Simulation summary

DFT-r2SCAN run on InAl2CrS6 (C2/c) finished: highest phonon frequency ω_max = 512 cm-1, highest zone-center longitudinal optical phonon frequency = 512 cm-1, average phonon frequency = 252 cm-1, Debye temperature from the mean phonon frequency = 484 K, widest phononic band gap = 28 cm-1, zero-point energy = 46.9 meV per atom
DFT-r2SCAN run on tetragonal Al₂GeSe (I4̄2d) finished: highest phonon frequency ω_max = 414 cm-1, highest zone-center longitudinal optical phonon frequency = 414 cm-1, average phonon frequency = 218 cm-1, Debye temperature from the mean phonon frequency = 418 K, widest phononic band gap = 42 cm-1, zero-point energy = 40.5 meV per atom
DFT-r2SCAN run on rocksalt LuS finished: highest phonon frequency ω_max = 317 cm-1, average phonon frequency = 185 cm-1, Debye temperature from the mean phonon frequency = 355 K, widest phononic band gap = 178 cm-1, zero-point energy = 34.4 meV per atom, specific heat cv at 298 K = 0.221 J g⁻¹ K⁻¹
DFT-r2SCAN run on NdNi2Al3 (P6/mmm) finished: highest phonon frequency ω_max = 460 cm-1, average phonon frequency = 204 cm-1, Debye temperature from the mean phonon frequency = 391 K, widest phononic band gap = 0 cm-1, zero-point energy = 38.0 meV per atom, specific heat cv at 298 K = 0.398 J g⁻¹ K⁻¹
DFT-r2SCAN run on TiP-type AsZr finished: highest phonon frequency ω_max = 265 cm-1, average phonon frequency = 175 cm-1, Debye temperature from the mean phonon frequency = 336 K, widest phononic band gap = 17 cm-1, zero-point energy = 32.6 meV per atom, specific heat cv at 298 K = 0.281 J g⁻¹ K⁻¹
r²SCAN+rVV10 run on monoclinic HLiO₃PTl (C2) finished: highest phonon frequency ω_max = 2354 cm-1, highest zone-center longitudinal optical phonon frequency = 2354 cm-1, average phonon frequency = 549 cm-1, Debye temperature from the mean phonon frequency = 1052 K, widest phononic band gap = 1193 cm-1, zero-point energy = 102.0 meV per atom
r²SCAN+rVV10 run on tetragonal ILaO (P4/nmm) finished: highest phonon frequency ω_max = 523 cm-1, highest zone-center longitudinal optical phonon frequency = 523 cm-1, average phonon frequency = 193 cm-1, Debye temperature from the mean phonon frequency = 370 K, widest phononic band gap = 69 cm-1, zero-point energy = 35.9 meV per atom
DFT-r2SCAN run on monoclinic DyO₆RuSr₂ (P2₁/c) finished: highest phonon frequency ω_max = 763 cm-1, average phonon frequency = 303 cm-1, Debye temperature from the mean phonon frequency = 581 K, widest phononic band gap = 107 cm-1, zero-point energy = 56.3 meV per atom, specific heat cv at 298 K = 0.380 J g⁻¹ K⁻¹